Calculated properties

## PtSe2, freestanding sheet, lattice fixed to that of PtS2
HSE06 results
computed E_gap: 1.59 eV